Calculated properties

formula	symmetry	system	method	remark	result
gas-phase ligand-exchange reaction Ti(CH$_3$)Cl$_3$ + SiH$_2$Cl$_2$ → TiHCl$_3$ + SiHCl$_2$CH$_3$	-	-	ωB97X-D3(BJ)	-	length of the first reactant's titanium–carbon bond undergoing reaction 2.01 angstrom; BO_Mayer(Ti–C) of the reacting bond in reactant 1 1.20; Hirshfeld partial charge on the Ti atom of the first reactant 0.45 e; length of the reacting Si–H bond in the second reactant 1.47 angstrom; Mayer bond order of the reacting Si-H bond in the second reactant 0.94; charge on the silicon centre in the second reactant by Hirshfeld partitioning 0.35 e
SiO$_2$(101) (α-cristobalite, 4.9 single silanols/nm²)	-	band of the Si-O stretch of O bonded to Hf and Si (mixed with the Hf-O stretch of O bonded to Hf and Si; one mode per cell) at the reacting site after the step O-HfCl3* + H2O2 → O-HfCl2(OOH)* + HCl (earlier: HfCl4 binds at O-H and loses Cl as HCl), cell area 1.6 nm²	DFT-PBEsol	not checked against measurements; the product may have lower forms	IR intensity per cell with the field normal to the surface 300 km/mol
the reaction HI* → H* + I* on Mo(110) precovered with 1.7 C6H6 per nm²	-	1.75 nm² cell	rev-vdW-DF2	not checked against measurements	reaction energy with each species adsorbed separately -2.50 eV
Si on Hf's site near the interface of monoclinic HfO2(001) on amorphous SiO2	-	depth 1.3 Å into m-HfO$_2$ measured from interface 1, 7 O neighbours	DFT-HSE06	one site in one model; shallow levels aren't counted	favored charge state at E$_F$ = E$_V$ of monoclinic HfO$_2$ 2 e; lowest-formation-energy charge state for E$_F$ at the conduction band edge of m-HfO$_2$ -2 e
tellurium segregated at the Cu(111)∥Ru(0001) coincidence interface	-	substitution at the Cu site under greatest compression, one solute per 0.72 nm², 13:12 surface-cell ratio, relative rotation 16.1°, Ru under -2.7% and -2.7% strain	DFT-r2SCAN	not checked against measurements; an idealized interface, with no sites tried inside the Ru	solute binding energy relative to a substitutional site in bulk Cu, negative if bound 0.10 eV
gaseous SnCl3(acac)	-	name: (acetylacetonato)trichlorotin	binary-encounter-Bethe (BEB) theory on G0W0 levels//ωB97X-D3(BJ)	not checked against measurements	total electron impact ionisation cross-section at 70 eV 28.5 Å²; total electron impact ionisation cross-section at 100 eV 27.8 Å²; total electron impact ionisation cross-section at 200 eV 22.0 Å²; total electron impact ionisation cross-section at 500 eV 12.8 Å²; total electron impact ionisation cross-section at 1000 eV 7.76 Å²
TiSi2	Fddd	C54 structure, axes b < a < c, in hydrostatic tension	DFT-PBEsol	not checked against measurements; in r2SCAN an instability sets in before the peak	ideal hydrostatic tensile strength (first maximum of the true stress) 23.1 GPa; average engineering linear strain at the stress maximum 14 %
In-Ga-Zn oxide (amorphous, 5:1:6 metal atomic ratio)	-	O atom (bonded to 1 In and 3 Zn; 3.82 Å from the defect) at interstitial H (charge +1; as a hydroxyl; nearest metals Zn at 2.4 Å, In at 2.5 Å, In at 2.6 Å, In at 2.7 Å and In at 3.0 Å)	LAK on r²SCAN geometries	such values missed their lab check; a learned potential made the glass; the structure isn't a minimum in HSE06	nuclear quadrupole coupling constant C_Q of ¹⁷O 2.33 MHz
SiC	F$\bar{4}$3m	Si-site V in the core of the 90° Si-core Shockley partial, Burgers vector 1/6⟨112⟩, line along ⟨110⟩, glide plane (111), core structure: glide set, with the double-period reconstruction, one defect per 12.3 Å of line	HSE06 on r²SCAN geometries	the same calculation in r2SCAN missed its lab check in Si	E$_b$ to the dislocation (E$_b$ > 0 attractive), E$_F$ − E$_{VBM}$ = 0.64 eV 1.12 eV; E$_b$ to the dislocation (E$_b$ > 0 attractive), E$_F$ − E$_{VBM}$ = 2.23 eV 1.08 eV
fluorinated bixbyite Y$_2$O$_3$(111) at a bridging F coverage of 3.1 nm⁻²	-	etch step *YF + HF(g) → *YF-F + H (on 1 O), where F is shared with Y and Y (HF splitting its H-F bond), at a site with one Y that starts bonded to O at 2.21, O at 2.27, O at 2.30, O at 2.32, O at 2.34 and F at 2.40 Å, 1.94 nm² cell	r²SCAN+rVV10	-	slab valence band maximum (VBM) including surface states, relative to vacuum, before reaction -6.08 eV; slab LUMO energy vs. vacuum before the reaction step -1.84 eV; dipole change Δμ per cell along the outward surface normal (adsorbed-product state minus starting surface) -0.02 e Å
a free-standing (110) film of 4 cation layers cut from α-PbO2-type (Pbcn) SnO2	-	indexed on a 4.7 × 5.7 × 5.2 Å cell, with 2 HF taken up on each face per 39 Å² cell	r²SCAN+rVV10	not checked against measurements	tensile (+) or compressive (−) surface stress along the cell's 5.23 Å axis -0.74 N/m; surface stress component perpendicular to the 5.23 Å axis (positive in tension) 0.32 N/m; magnitude of the surface shear stress along the 5.23 Å cell edge 0.00 N/m
amorphous In-Ga-Zn oxide (In:Ga:Zn = 3:1:1)	-	O atom (bonded to 3 In and 1 Zn; 2.90 Å from the defect) at an O vacancy with one H 4.0 Å away (charge -1; as H on metal; the missing O was bonded to 2 In and 2 Zn; the metals nearest to the vacant site are Ga at 1.6 Å, In at 1.6 Å, Zn at 2.1 Å, Ga at 3.2 Å and Zn at 3.4 Å)	DFT-r2SCAN	not checked against measurements; a learned potential made the glass; it may ionize in a larger cell; metals trap two of the electrons, and in HSE06 such forms are almost never as stable as charge +1; without the cell's charged background, about 0.2 eV higher per unit of positive charge; with the core hole its sign may differ	initial-state ΔBE(O 1s) vs. the O mean in the defect-free film -0.39 eV; initial-state O 1s core-level binding energy shift relative to the same atom in the defect-free structure -0.20 eV
the reaction cyclo[C(CH3)CH2CH2CHCH]* → MeCpH* + H* on Rh(100)	-	MeCpH: 1-methylcyclopentadiene	harmonic transition-state theory on r²SCAN+rVV10//rev-vdW-DF2	the same calculation in rev-vdW-DF2 missed its lab check on barriers	log10 k$_{fwd}$ (s⁻¹) at 200 °C 12.2; log10 k$_{fwd}$ (s⁻¹) at 300 °C 12.2; log10 k$_{fwd}$ (s⁻¹) at 400 °C 12.3; common logarithm of the rate constant of the back reaction in s⁻¹ per site, at 300 °C and unit coverages 6.3
short-circuited Mo(110)/wurtzite Al$_{0.67}$Sc$_{0.33}$N(0001)/Mo(110) capacitor	-	8 cation planes thick, ordered alloy with zigzag chains of the rarer cation, bcc Mo strained to fit the film, abrupt single-domain model, with Nb in place of the metal of the electrode's first plane at its top interface, polarized toward the top interface	r²SCAN+rVV10	not checked against measurements	change in the top-interface n-type Schottky barrier height relative to the unmodified interface -0.06 eV
TaN(001)/a-Al$_2$O$_3$/TaN(001) stack	-	Al atom (bonded to 5 O at 1.84 to 2.15 Å and 1 N at 2.00 Å; 1.9 Å into the amorphous Al2O3 from the electrode's outer plane) in a stack	LAK ΔSCF on r²SCAN geometries	atoms' shifts narrowly missed their lab check; one small model of the interface; the stack has a lower, rebuilt form; the shift's zero is unsure by a few tenths of an eV; the frozen core made Al's shifts 12% off in test molecules	Al 2p binding energy shift relative to the average in amorphous Al$_2$O$_3$ at 3 to 5.5 Å from the metal -0.89 eV
amorphous In-Zn oxide (In:Zn = 1:5)	-	O atom (bonded to 2 In and 1 Zn; 2.96 Å from the defect) at an O vacancy holding one H (charge -1; as H on metal; the missing O was bonded to 2 In and 2 Zn; nearest metals Zn at 1.8 Å, In at 2.3 Å, In at 2.4 Å, Zn at 2.7 Å and Zn at 3.6 Å)	LAK on r²SCAN geometries	such values missed their lab check; a learned potential made the glass; it may ionize in a larger cell; metals trap two of the electrons, and in HSE06 such forms are almost never as stable as charge +1	nuclear quadrupole coupling constant C_Q of ¹⁷O 4.52 MHz